DFT results

Ca₃MoO₅ (space group P6₃/mmc, no. 194) by r2SCAN meta-GGA → crystallographic density Dx 3.86 g/cm^3, E_hull (compound itself excluded from the hull) 249 meV/atom, cohesive energy per atom 5.55 eV/atom
Mo₆Co₅Si₇ (space group Ama2, no. 40) by r2SCAN meta-GGA → crystallographic density Dx 8.13 g/cm^3, E_hull (compound itself excluded from the hull) 26 meV/atom, cohesive energy per atom 5.41 eV/atom, DOS at the Fermi level 0.44 per eV per atom